Calculated properties

aluminum (111) surface, bare before adsorption, with 1.2 × 10¹⁴ N atoms/cm² adsorbed, removal of one surface atom as Al(g), 0.83 nm² cell by r²SCAN+rVV10 (remark: not checked against measurements; a rebuilt layer, which a real surface needn't reach; an upper bound) → lowest removal energy found among the sites, with any ligands supplied by the surface 4.63 eV
initially bare Si0.5Ge0.5(100), with buckled dimers (p(2×2)), after adsorbing 4.9 HF per nm², removal of one surface atom as GeF4(g), 1.23 nm² cell by RPBE//r²SCAN+rVV10 (remark: not checked against measurements; a rebuilt layer, which a real surface needn't reach; an upper bound; one random arrangement of the alloy) → lowest removal energy found among the sites, with any ligands supplied by the surface 8.79 eV